DFT results

## Ag1 Sc2 Zr2 (I4/mmm, no. 139)
HSE12s results
DOS within ~0.4 eV of E_F: 1.076 states/eV per atom

## Ag2 Al1 Y3 (P-3m1, no. 164)
HSE results
DOS within ~0.4 eV of E_F: 0.577 states/eV per atom

## C1 Ge1 Si1 Sn1 (Pmm2, no. 25), (010) face, 16.9 Å film
BEEF-vdW results
remark: doubtful
DOS within ~0.2 eV of E_F: 0.249 states/eV per atom

## Ba1 Co1 O5 Ru1 (C2/c, no. 15)
r²SCAN results
remark: doubtful
volume per atom: 13.6 Å³/atom

## beta-molybdenum digermanide
DFT-LDA results
DOS within ~0.4 eV of E_F: 0.266 states/eV per atom

## Mo2 Nb1 V6 (C2/m, no. 12), (100) face, 9.1 Å film
DFT-LDA results
remark: doubtful: it includes the strain energy of another functional's geometry
surface formation energy: 3.12 J/m²

## B1 La2 Pd6 (P-3m1, no. 164), neutral B self-interstitial, 27-atom cell
r²SCAN results
maximum host-atom displacement Δr_max: 0.348 Å

## tetragonal caesium perrhenate (I41/amd, no. 141)
WC results
remark: doubtful: it includes the strain energy of another functional's geometry
ΔE_f: -1.93 eV atom⁻¹
lab value: CsReO4 (Pnma): formation enthalpy = -1076 kJ/mol (298 K)

## potassium gallium disulfide (Pna21, no. 33)
WC results
computed band-gap energy: 2.77 eV

## Hf1 Ir6 Si4 (P-6m2, no. 187)
r2SCAN-L results
DOS within ~0.4 eV of E_F: 0.386 states/eV per atom

## ordered Bi2Se0.5S0.5 (P-3m1, no. 164), Se-site I, 1 in 6
optB88-vdW results
DOS within ~0.4 eV of E_F: 0.455 states/eV per atom

## MoNi14Ge (P4/mmm)
GGA-PBEsol results
DOS within ~0.4 eV of E_F: 1.435 states/eV per atom
spin polarization near the Fermi level: -25.45 %
highest spin magnetic moment among all atomic sites: 0.558 μB

## Ti3GaN (P4/mbm)
SG4 results
computed band-gap energy: 0.00 eV

## ordered In0.75Al0.25As (Cm, no. 8)
r²SCAN results
cell parameter a: 7.345 Å
lattice parameter b: 4.241 Å
cell parameter along the c axis: 27.86 Å

## Al4 Co1 Ir2 Ni1 (P4/mmm, no. 123), Ni-site Fe, 1 in 4
MACE-MPA-0 (machine-learned potential) results
substitutional energy: 0.45 eV

## Al2 C1 Y6, (111)-oriented slab, about 11 Å thick (on the ordered crystal's own axes), with Sn for the outermost Al
r²SCAN results
vacuum work function: 3.53 eV